First-principles data

| Formula | Symmetry | System | Method | Static dielectric constant |
|---|---|---|---|---|
| Ca1 H6 Lu1 Na1 | P-6 | -1.5% biaxial strain in the (0001) plane, other dimensions held | r²SCAN | 10.7 |
| pyrite-type GeN2 | Pa-3 | +1.5% biaxial strain in the (001) plane | r²SCAN | 15.8 |
| Li1 Mg1 O2 Rb1 | C2/m | - | GGA-PBEsol | 10.3 |
| RbK2I3 | P-3m1 | - | GGA-PBEsol | 5.4 |